Simulation summary

* Si(100)-(2×1):H,OH with one of each on every dimer and all OH along the same edge of the row, O atom (in C3HCoNO4; bonded to C; accepting an H bond from O; one of 3 alike) of reacted Co(CO)3(NO) (turned into C3HCoNO4 (with H from the slab, on Si)), 0.85 nm⁻² coverage: PBEsol ΔSCF on r²SCAN+rVV10 geometries (remark: not checked against measurements; the surface is metastable, as it has a lower form; other products may be lower) chemical shift ΔE_b of the oxygen 1s binding energy relative to oxygen bonded to carbon in Co(CO)₃(NO) vapour -2.67 eV